Simulation summary

According to DFT (PBEsol), the point defect Ni_Ag in L1₂-ordered AgPt₃ (1 in 8) has a substitution energy E_sub of -0.23 eV.
According to optB86b-vdW, the point defect Te_As in As₂Ga₅In₂Sb₅ (Imm2) (1 in 4) (remark: doubtful: it includes the strain energy of another functional's geometry) has a substitution energy E_sub of 0.18 eV.